First-principles data

Compound; Symmetry; Functional; Result
orthorhombic ZnAlON; Pmc21, orthorhombic; DFT (r2SCAN); "mean Bader effective charge QB of Zn 1.16 e; mean Bader effective charge QB of Al 2.51 e; mean Bader effective charge QB of O -1.60 e; mean Bader effective charge QB of N -2.07 e"
monoclinic Mg5Au4Zn2; C2/m, monoclinic; DFT (r2SCAN); resistivity × MFP, worst axis 16.5 ×10⁻¹⁶ Ω m²
tetragonal CoAgZn2; P4/mmm, tetragonal; DFT (r2SCAN); "electric field gradient (EFG) Vzz at cobalt nuclei 5.01 ×10²¹ V/m²; Co quadrupolar asymmetry parameter ηQ 0.00; Co quadrupolar coupling constant CQ (absolute value) 50.8 MHz; highest nuclear quadrupole resonance frequency of cobalt 10.9 MHz; electric field gradient (EFG) Vzz at silver nuclei -2.54 ×10²¹ V/m²; Ag quadrupolar asymmetry parameter ηQ 0.00"
Ti2TaSn; Cmcm; DFT (r2SCAN); "perceptual lightness L* 76; a* value 0.00; b* coordinate in CIELAB colour space 4; C* (CIELAB color) 4"
Bi2CoO3(SO4); Pbcm; hybrid DFT (HSE06); "computed minimum vertical gap between the valence and conduction bands 3.92 eV; computed band gap including spin-orbit coupling 3.51 eV"
LiAc2MoO6; P21/c; r2SCAN+U; mean atomic volume 13.1 Å³ per atom
HfTa3Co2; Fmm2; DFT (r2SCAN); "Co quadrupolar coupling constant CQ (absolute value) 11.3 MHz; highest nuclear quadrupole resonance frequency of cobalt 2.35 MHz"
triclinic RbAg2TeCl8; P-1, triclinic; r2SCAN+rVV10; mean atomic volume 26.8 Å³ per atom
tetragonal La2Sn; I4/mmm, tetragonal; DFT (r2SCAN); "mean Bader effective charge QB of La 0.80 e; mean Bader effective charge QB of Sn -1.61 e"
tetragonal SrMnIrSi2; I-4m2, tetragonal; DFT (r2SCAN); "saturation magnetic polarisation Js 0.35 T; DOS spin polarization at EF 25 %"
tetragonal PdInTaO6; P42nm, tetragonal; DFT (r2SCAN); formation enthalpy -1.84 eV/atom
trigonal Rb3Cd2MnCl9; P-3m1, trigonal; r2SCAN+U+rVV10; "first-neighbor distance r(Mn–Cl) 2.51 Å; first-neighbor distance r(Cd–Cl) 2.59 Å; first-neighbor distance r(Rb–Cl) 3.62 Å"